Computed values

At the r²SCAN+rVV10 level, (Sc,W)-codoped ZrO2 in the non-polar Pbcn phase, with Sc on 12.5% and W on 6.25% of cation sites (fully relaxed Zr26Sc4W2O64 supercell, one special quasi-random structure) shows an effective coordination number of O of 2.8 and a mean bond length of O of 2.067 Å.